DFT results

compound & space group & system & theory & average outward breathing displacement of the defect's nearest neighbours [angstrom] & largest displacement magnitude among host-lattice atoms [angstrom] \\
\hline
Zn$_{2}$CaSb$_{2}$ & P$\bar{3}$m1, #164 & neutral vacant Sb site (Va$_{\mathrm{Sb}}$), 30-atom cell & DFT-PBE & -0.402 & 0.829 \\
CuAl2-type In$_{2}$Ag & - & neutral antisite In on the Ag sublattice (In$_{\mathrm{Ag}}$), 24-atom cell & DFT-PBE & 0.078 & 0.095 \\
BaPbTi2O6 & Imm2 & neutral Ti vacancy, 30-atom cell & DFT-PBE & 0.278 & 0.977 \\
Mn$_{3}$MgTe$_{4}$ & P$\bar{4}$m2, #115 & neutral vacant Mg site (Va$_{\mathrm{Mg}}$), 32-atom cell & DFT-PBEsol & -0.178 & 0.193 \\